Calculated properties

When an N dangling bond (backed by three Ga) with added H near the interface of SiO2 on the polar faces of Al0.25Ga0.75N (1.1 Å into the Al0.25Ga0.75N from interface 2, the N face, (000-1), of Al0.25Ga0.75N against SiO2) is calculated with HISS (remark: one site in one model; a lower structure may be missing; not checked against measurements), the dissociation energy for release of a free H atom, defect charge q = 0 in both initial and final states is 5.00 eV, the binding energy relative to an isolated H atom (positive if bound) with the Fermi level at the valence band maximum of Al0.25Ga0.75N is 5.00 eV, the H binding energy Eb (free-atom reference, positive if bound, EF at Al0.25Ga0.75N midgap) is 5.00 eV and the binding energy relative to an isolated H atom with the Fermi level at the conduction band minimum of Al0.25Ga0.75N (positive = bound) is 2.79 eV.

When Ti substituting for Al at the Σ5 (210)[001] symmetric tilt grain boundary in L1_2-Al3Sc (substitutional at an Al site 3.9 Å from the GB plane, one solute per 1.12 nm²) is calculated with DFT (r2SCAN) (remark: not checked against measurements), the solute segregation energy, referenced to a substitutional site in bulk Al3Sc (negative values favour segregation) is -0.33 eV.

We ran DFT (r2SCAN) on a Zn atom (bonded to 5 O; 3.23 Å from the defect) at interstitial H (charge -1; as H on metal; nearest metals Zn at 1.8 Å, In at 1.9 Å, Zn at 2.0 Å, Zn at 3.0 Å and In at 3.1 Å) in amorphous In-Zn oxide (In:Zn = 1:1) (remark: such values missed their lab check; a learned potential made the glass; it may ionize in a larger cell; usually not the lowest form at this charge) and found that its ⁶⁷Zn NMR quadrupolar coupling parameter C_Q is 11.4 MHz and its quadrupole asymmetry parameter η is 0.26.

We ran PBE0-D3(BJ)/SMD//B3LYP-D4 on the aqueous cleavage of the Si-N bond of Si(NH2)3-N(SiH3)2 (a cluster model of silicon nitride) by acetic acid (3 added explicit waters, c(etchant) = 1 mol/L, along the associative path) (remark: this method missed its lab check; the change with temperature is unreliable; probably overstates the barrier, as another protonated group would leave first; ωB97M-V's Si-N barriers are far below those from measured etch rates) and found that its common logarithm of the transition-state theory (TST) rate per bond per second in 1 molar etchant at 80 °C is -3.2.

We ran r2SCAN molecular dynamics on the recoil ejection of Br from the surface of Si(100)-(2×1), with one H on each dimer atom, then modified (H replaced by Br: 1.7 per nm²) (kick along the outward normal to the Br atom, which has 1 Br-Si bond to the surface and is outermost, 1.18 nm² cell at 0 K) (remark: this method missed its lab check on differences between elements' cohesive energies; from the kinematics of one elastic head-on hit from behind, so not a sputtering threshold) and found that its minimum He ion energy needed to transfer the threshold recoil energy is 26.5 eV, its minimum Ne ion energy needed to transfer the threshold recoil energy is 7.49 eV, its minimum Ar ion energy needed to transfer the threshold recoil energy is 5.42 eV, its minimum Kr ion energy needed to transfer the threshold recoil energy is 4.82 eV, its minimum Xe ion energy needed to transfer the threshold recoil energy is 5.12 eV and its incident e⁻ energy at the onset of ejection by direct momentum transfer is 153 keV.

We ran ωB97M-V//r2SCAN+rVV10 with a CCSD(T) cluster correction on the reaction O-AlMe2* + H2O + H2O → O-AlMe(OH)* + CH4 + H2O (co-reactant's ligand exchange; following O-H* + AlMe3 → O-AlMe2* + CH4; the grafted Al is bonded to one O and one OH of the surface) on SiO2(101) surface (α-cristobalite) bearing 4.9 OH/nm² as single silanols (1.63 nm² supercell) (remark: r2SCAN+rVV10 missed its lab check on barriers) and found that its apparent barrier referenced to separated reactants is -0.52 eV, its barrier for the back reaction of the adsorbed products is 1.68 eV and its ΔE‡_overall, largest rise from any state to a subsequent one, desorption step included is 0.77 eV.

When interstitial N in baddeleyite-type HfO2 (M_tot = 0 μ_B at q = -1, M_tot = 1 μ_B at q = -2) is calculated with hybrid DFT (HSE06) (remark: one charge is never the lowest (negative U); the carrier changes its orbital on the way; one vibration describes it poorly; the host also self-traps holes; from an extrapolated curve; such barriers missed their lab check, and real ones can be far lower), the non-radiative hole-capture barrier by Marcus theory, starting from charge state -2 is 0.10 eV.

We ran ωB97X-D3(BJ) on the reactant complex of the gas-phase ligand exchange MoI4 + AlH(CH3)2 → MoHI3 + Al(CH3)2I (triplet) and found that its Mo–I separation for the bond that undergoes scission in the reaction is 2.57 Å, its Mayer bond order (MBO) of the Mo–I bond cleaved during the reaction is 1.11, its Al–H separation for the bond that undergoes scission in the reaction is 1.60 Å, its Mayer bond order (MBO) of the Al–H bond cleaved during the reaction is 0.94, its d(Mo–H) for the bond formed by the reaction is 4.21 Å and its MBO(Mo–H) for the bond formed during the reaction is 0.00.